Simulation summary

| Formula | Symmetry | Case | Functional | Remark | Equilibrium Ea for Zr-vacancy-assisted diffusion from the ground-state site, Zr-rich [eV] | Activation energy for Zr-vacancy-mediated diffusion at equilibrium under N-rich conditions, referenced to the most stable site [eV] |
|---|---|---|---|---|---|---|
| ZrN | Fm-3m | dissolved Li, rich limits set by the pure elements or spontaneous vacancies, ignoring other compounds | PBEsol on r²SCAN geometries | the same calculation in r2SCAN missed its lab check | 6.46 | 3.49 |